Simulation summary

| Crystal | Symmetry | Functional | Calculated band gap [eV] |
|---|---|---|---|
| Ti2RuGe2 | P4/mbm | DFT (r2SCAN) | 0.00 |